Computed values

* corundum-type Ga<sub>2</sub>O<sub>3</sub>, W interstitial defect (W<sub>i</sub>): r²SCAN with HSE06 band edges (remark: a lower state may be missing; an unsure finite-size correction; such peaks were too low in GaN) peak emission energy E<sub>em</sub> for hole capture at charge +4 (if radiative) 1.14 eV
* trigonal Te in P3<sub>1</sub>21, #152, Mo interstitial defect (Mo<sub>i</sub>): r²SCAN+rVV10 with HSE06 band edges (remark: an unsure finite-size correction; a lower state may be missing; a charge may not be stable; such peaks were too low in GaN; this method missed its lab check on levels) PL peak position for radiative electron capture by the +2 charge state 0.29 eV
* diamond (C), Mn interstitial defect (Mn<sub>i</sub>): r²SCAN with HSE06 band edges (remark: a lower state may be missing; such peaks were too low in GaN) PL peak position for radiative electron capture by the +1 charge state 2.98 eV
* 3C-SiC in F-43m, Al on C's site: r²SCAN with HSE06 band edges (remark: such peaks were too low in GaN; this method missed its lab check on levels) peak emission energy E<sub>em</sub> for hole capture at charge -1 (if radiative) 1.66 eV